Calculated properties

| crystal | symmetry | lab value | functional | bulk modulus B [GPa] |
|---|---|---|---|---|
| Al5GaSb2As4 | P3m1 | - | PET-OMAD-S (machine-learned potential) | 60 |
| Ba1 O1 Pb1 Sr2 | No. 123 | - | PBE+D3(BJ) | 41 |
| Ag2 Co2 Cu1 Ir7 | No. 6 | - | SevenNet-l3i5 (machine-learned potential) | 187 |
| Cd1 Cu1 Ge1 | No. 46 | - | PET-MAD-S 1.6 (machine-learned potential) | 89 |
| MgCdZn2O4 | I4/mmm | - | DFT-PBEsol | 166 |
| Au3 Nb1 S1 Se3 | No. 160 | - | DFT-PBE | 32 |
| Ga1 In3 P3 Sb1 | No. 38 | - | DFT-PBEsol | 63 |
| Na2 Nb1 O6 Ta1 | No. 83 | - | MACE-MPA-0 (machine-learned potential) | 132 |
| Br3 Cl1 Li1 Na3 | No. 160 | - | DFT-PBE | 16 |
| As1 Ga4 N3 | No. 215 | - | PET-OMAD-S (machine-learned potential) | 132 |
| TaNbN2 | P-6m2 | - | PET-OMAD-S (machine-learned potential) | 306 |
| Ge1 Ni2 Pd1 Pt1 Si3 | No. 6 | - | MACE-MPA-0 (machine-learned potential) | 157 |
| In4 P1 Sb3 | No. 215 | - | DFT (LDA) | 51 |
| MgZnGe4O10 | Amm2 | - | DFT-r2SCAN | 193 |
| C1 N5 Ti6 | No. 12 | - | GFN1-xTB (tight binding) | 242 |
| Ga1 N3 Sr3 | No. 176 | - | PET-OMat-S (machine-learned potential) | 60 |
| cubic BaTiO3 | Pm-3m | bulk modulus = 200 GPa (cubic perovskite) | PET-OMAD-S+D3(BJ) (machine-learned potential) | 178 |
| Al | Fm-3m | bulk modulus = 75 GPa (adiabatic) | optB88-vdW | 69 |
| Mo1 S1 Se3 W1 | No. 156 | - | MACE-MPA-0+D3(BJ) (machine-learned potential) | 56 |
| LaSn2Pb | P4/mmm | - | DFT-PBE | 52 |
| Cs1 O2 Rb1 | No. 44 | - | DFT-PBEsol | 27 |
| Al3 Ga1 Ti1 Zr3 | No. 6 | - | MACE-MPA-0 (machine-learned potential) | 108 |
| Pb4 Se1 Te3 | No. 47 | - | SevenNet-0 (machine-learned potential) | 39 |
| S3 Sb4 Te3 | No. 12 | - | PET-MAD-S 1.6+D3(BJ) (machine-learned potential) | 29 |